First-principles data

crystal; space group; case; functional; remark; result
single Cr atom on freestanding monolayer h-BN with one B vacancy; -; -; HSE06+rVV10 on r²SCAN+rVV10 geometries; the same calculation in r2SCAN+rVV10 missed its lab check; "binding energy (at its deepest site, against the free atom, positive if bound) 9.04 eV; energy relative to the free atom (at the transition state for passing through) -7.47 eV; energy relative to an adatom on the pristine sheet (at its deepest site) -8.85 eV; energy relative to an adatom on the pristine sheet (at the transition state for passing through) -7.28 eV"
non-crystalline In-Ga oxide of metal composition In:Ga = 3:1; -; "O atom (bonded to 4 In; 3.02 Å from the defect) at an O vacancy holding two H (charge +2; as one H on metal and a hydroxyl; the missing O was bonded to 2 In and 2 Ga; nearest metals Ga at 2.0 Å, In at 2.2 Å, Ga at 2.2 Å, In at 2.7 Å and Ga at 3.4 Å)"; LAK on r²SCAN geometries; "such values missed their lab check; a learned potential made the glass; the sign means little, as η is near 1"; quadrupole coupling C_Q of ¹⁷O 1.65 MHz
zinc-blende GeSi; F-43m; Ca on Ge's site, ordered model, charge -2, Ca relaxed off the site; hybrid DFT (HSE06); from a small supercell, whose images affect the defect strongly; "on-site force constant of Ca (softest direction) 4.2 eV/Å²; on-site force constant of Ca (intermediate direction) 4.2 eV/Å²; on-site force constant of Ca (stiffest direction) 10.0 eV/Å²"
reaction cyclo[CH(SiH2)CHCHCHCH]* → cyclo[CH(SiH)CHCHCHCH]* + H* on Si-terminated TiSi(210) (axes b < c < a); -; -; harmonic transition-state theory on r²SCAN+rVV10//rev-vdW-DF2; the same calculation in rev-vdW-DF2 missed its lab check on barriers; "log10 of the forward rate constant in s⁻¹ (200 °C) 10.4; log10 of the forward rate constant in s⁻¹ (300 °C) 10.9; log10 of the forward rate constant in s⁻¹ (400 °C) 11.4; log10 of the backward rate constant in s⁻¹ (300 °C, per site at unit coverages) 11.6"
gas-phase reaction Al(N(CH3)2)I2 → AlI2 + N(CH3)2; -; -; a collision-limit estimate on CCSD(T)//PBE0-D3(BJ) with Lindemann falloff; not checked against measurements; log10 of an upper bound on the rate constant in s⁻¹ (300 °C, in 100 Pa of N2) -15.0
the reaction SiHN(C(CH3)(NCH3))(CH3)* → SiN(C(CH3)(NCH3))(CH3)* + H* on Ru(10-15); -; -; harmonic transition-state theory on r²SCAN+rVV10//rev-vdW-DF2; the same calculation in rev-vdW-DF2 missed its lab check on barriers; "log10 of the forward rate constant in s⁻¹ (200 °C) 12.9; log10 of the forward rate constant in s⁻¹ (300 °C) 13.0; log10 of the forward rate constant in s⁻¹ (400 °C) 13.0; log10 of the backward rate constant in s⁻¹ (300 °C, per site at unit coverages) 6.3"
SiClCH2CHCH2 on the Co/Si-terminated (100) surface of CoSi; -; -; r²SCAN+rVV10//rev-vdW-DF2; "the same calculation in rev-vdW-DF2 missed its lab check; the slab's lower magnetic state isn't used"; formation energy (against CH4(g), SiH4(g), HCl(g) and H2(g)) 0.14 eV
gas-phase dissociative electron attachment e⁻ + SnMe3(NHMe) → SnMe3⁻ + NHMe; -; -; ωB97M-V//ωB97X-D3(BJ); not checked against measurements; thermochemical threshold energy at 0 K 1.40 eV